According to DFT-r2SCAN, the point defect Ba<sub>Sr</sub> (4-fold site) in Ag<sub>3</sub>Sr<sub>5</sub> in Fmmm (1 in 20) has an electronic density of states near the Fermi level (within about 0.4 eV) of 0.691 states/eV per atom. At the DFT-r2SCAN level, the point defect Co<sub>Ru</sub> (14-fold site) in GeRu<sub>6</sub>Si<sub>5</sub> in Pmmm (1 in 12) shows a cell parameter a of 2.921 Å, a lattice constant b of 5.848 Å, a c of 8.756 Å, an average distance from the impurity site to the 14 nearest atoms of 2.685 Å and a per-atom volume change ΔV/V<sub>0</sub> of -0.836 %.